DFT results

1. α-cristobalite SiO$_{2}$(101) with 4.9 Q3 silanols (single Si-OH) per nm², reaction O-Ti(C5H5)(NMe2)2* + O3 → O-Ti(NMe2)2(C5H5O3)* (oxidant's insertion; following O-H* + TiCp(NMe2)3 → O-Ti(C5H5)(NMe2)2* + HNMe2; the grafted Ti is bonded to one O of the surface), A = 1.63 nm² per surface cell: transition-state theory on r2SCAN+rVV10 (remark: not checked against measurements; a higher saddle may lie on the way; one determinant describes ozone poorly) log₁₀ of the rate of crossing the barrier from the gas, per free site, in s⁻¹, at p = 1 Torr and T = 300 °C 3.2, log₁₀ of the rate of crossing the barrier from the gas, per free site, in s⁻¹, at p = 1 Torr and T = 400 °C 2.9